DFT results

compound & system & functional & remark & core-level Co 2p3/2 binding-energy shift (relative to the substrate's own line) [eV] \\
\hline
bare Co(0001) & Co atom (bonded to 2 C, and to 4 Co of the surface) of intact adsorbed CoCp2, coverage 1.19 per nm² & PBEsol ΔSCF on r²SCAN+rVV10 geometries & its lab check passed, but had no case like this; partly dissociated, with a bond stretched by over 18%; at best metastable, as a reacted form is lower; about the mean of a spin-split line; less sure for a transition metal in a compound & -0.64 \\